First-principles data

Crystal & Symmetry & Functional & V/N [Å³ per atom] \\
\hline
hexagonal Be1 Ca1 H1 P1 & P6_3mc & r2SCAN & 14 \\
orthorhombic As2 Fe1 Li4 & Pma2 & r2SCAN & 15 \\
rhombohedral Na1 P1 S3 & R3c & r2SCAN+rVV10 & 25 \\
ScZrBe2C2 & P-6m2 & r2SCAN & 10 \\